DFT results

## a shorted capacitor of polar (Pca21) Hf0.5Zr0.5O2 (111) between Ir(111) electrodes, 6 cation planes thick, ordered alloy, fcc Ir strained to fit the film, abrupt single-domain model, polarization counted from cubic fluorite, with 1/2 O removed for each outermost cation at its top interface
TASK on r2SCAN+rVV10 geometries results
remark: not checked against measurements; such voltages were far off in lab checks, mostly with the wrong sign
built-in voltage (top electron barrier minus bottom, at zero displacement field): -0.23 V

## bare Pt(111), ordered monolayer of the phosphonic acid C6H6F9O3P (R-PO(OH)2 → RPO3H* + ½ H2, R = 1H,1H,2H,2H-perfluorohexyl), 3.75 molecules per nm², 1 per cell
rev-vdW-DF2 results
number of gauche bonds in the tails: 0 per cell
mean number of bonds to the surface: 2 per molecule
mean bond length from the molecule's O to the surface's Pt: 2.17 Å